{"formula": "RuNbO4", "sg": "Cmmm", "xc": "GGA-PBEsol", "density ρ [g/cm^3]": 6.469, "average nearest-neighbor distance [Å]": 1.997, "lattice parameter a [Å]": 6.499, "lattice constant b [Å]": 6.597, "unit-cell edge length c [Å]": 3.089, "average distance from the Ru site to its 6 nearest neighbors [Å]": 1.997}
{"formula": "FeNbS2Te2", "sg": "P-6m2, hexagonal", "xc": "LDA", "net magnetization [Bohr magnetons per atom]": 0.1}
{"formula": "Hf2ZrC3", "sg": "I4/mmm, tetragonal", "xc": "optB88-vdW", "mean atomic volume [Å3/atom]": 13}
{"formula": "calcite-type cadmium carbonate", "case": "biaxial ε_∥ = +0.75%, (10-10) plane", "xc": "GGA-PBE", "remark": "doubtful", "hole effective mass (harmonic mean over directions) [mₑ]": 1.776}
{"formula": "TaNbP2", "sg": "P-6m2, hexagonal", "xc": "optB88-vdW", "E_f [eV atom⁻¹]": -1.0}
{"formula": "hexagonal dicobalt germanide", "sg": "P63/mmc, hexagonal", "case": "under 8 GPa pressure", "xc": "GGA-PBEsol", "density of states within about 0.2 eV of the Fermi energy [states/eV per atom]": 1.051}
{"formula": "ZrMn2 Laves phase", "case": "+1.5% [11-20] uniaxial strain", "xc": "PET-OMat-S (machine-learned potential)", "mean atomic volume [Å3/atom]": 14}
{"formula": "Zr2GeSiO8", "sg": "P-4m2", "case": "+3% biaxial strain in the (100) plane, other dimensions held", "xc": "LDA", "strain-induced change in total energy [meV atom⁻¹]": 28.92, "average of the two in-plane principal stresses (tension taken as positive) [GPa]": 6.040}